When AgAlC2O6 in R-3, #148 is calculated with BLYP, the average volume per atom is 11.1 Å³/atom.

We ran DFT-PBEsol on InGa2N3 in Cm, #8 (-2% uniaxial strain along [010]) and found that its average volume per atom is 12.5 Å³/atom.

We ran SevenNet-l3i5 (machine-learned potential) on MgZnO2 in Ima2 and found that its average volume per atom is 12.9 Å³/atom.

We ran DFT-r2SCAN on BiRuO3 in R3c (-3% biaxial strain in the (0001) plane) and found that its average volume per atom is 12.3 Å³/atom.